First-principles data

monoclinic In6C3Te2S in Cm, #8 by PBEsol (remark: doubtful: it includes the strain energy of another functional's geometry) => ΔE_mix vs. R3m In2CTe and R3m In2CS 3.758 meV atom⁻¹